Simulation summary

baddeleyite-type HfO$_{2}$, barium–indium complex (Ba$_{\mathrm{Hf}}$–In$_{\mathrm{Hf}}$) | PBE0 (remark: the host may rearrange around Ba_Hf–In_Hf(-1)) | metastable (-/2-) double acceptor level above the valence band: 2.48 eV